DFT results

Q: What does PBE+D3(BJ) give for a freestanding sheet of tungsten disulfide (WS$_{2}$) (P6$_{3}$/mmc) (number of layers: 1)?
A: The cleavage energy is 0.56 J/m2.

Q: What does PBEsol give for HfO$_{6}$Sr$_{2}$Zr (P4/mbm)?
A: The mean electronic relative permittivity is 4.563.

Task: estimate the HSE06@PBE result for AgCl$_{6}$CsKSb (F$\bar{4}$3m).
Answer: calculated band gap 2.13 eV

Task: estimate the LDA result for a neutral Si-on-Ge antisite in Ge3Si3N8 (P-6) (28-atom cell).
Answer: calculated widest gap near the Fermi level 3.270 eV and calculated gap between filled and empty levels 3.270 eV

Task: estimate the PBE result for the (11-20) surface of SiTiN2 (R-3m) (5.6 Å film).
Answer: surface energy 2.16 J/m2

Task: estimate the r2SCAN result for a neutral Rh vacancy defect in BaRh$_{2}$ (Fd$\bar{3}$m) (periodic cell with 24 atoms) (remark: doubtful: the average over energy may be far from the value at the Fermi level itself, and can even change the other way).
Answer: density of states within about 0.4 eV of the Fermi level 1.111 states/eV per atom

Task: estimate the HSE06@PBE result for a slab cut parallel to the (001) plane of lithium bromide (LiBr) (about 14 Å thick, with silver in place of the outermost lithium).
Answer: calculated smallest direct gap 4.298 eV

Q: What does PET-MAD-S 1.6 (machine-learned potential) give for ZrGe2Si3N8 (Pm)?
A: The volume is 12.1 Å³/atom.

Q: What does PBE give for a slab cut parallel to the (111) plane of Al$_{2}$Pd (about 14 Å thick, with cadmium in place of the outermost aluminum)?
A: The mean distance to the nearest neighbour is 2.579 Å, the height between the outermost atoms is 12.77 Å and the distance from a replaced site to the nearest atom of the rest of the film is 2.752 Å.

Task: estimate the PBEsol result for tetrataenite (FeNi).
Answer: calculated band gap 0.00 eV

Task: estimate the HSE06 result for AlIn2Ga3P6 (Cm) (remark: doubtful: it includes the strain energy of another functional's geometry).
Answer: energy of mixing from InGaP2 and AlGaP2 in the Cm structure 1.967 meV/atom

Task: estimate the PBEsol result for Zn substituting for Si (site 3 of 4) in TiVSi4 (P21/m) (6.25% Zn).
Answer: density of states within about 0.4 eV of the Fermi level 0.395 states/eV per atom